Crystal	System	Theory	Remark	⁷¹Ga quadrupole coupling C_Q (eQV_zz/h) [MHz]
amorphous InGaZnO4 of low density (4.75 g/cm³)	Ga atom (bonded to 4 O; 3.92 Å from the defect) at an O vacancy (charge 0; the missing O was bonded to 1 Ga and 2 Zn; nearest metals Ga at 1.5 Å, Zn at 1.7 Å, Zn at 2.8 Å, In at 3.1 Å and Ga at 3.6 Å)	HSE06 on r2SCAN geometries	such values missed their lab check; a learned potential made the glass	33.3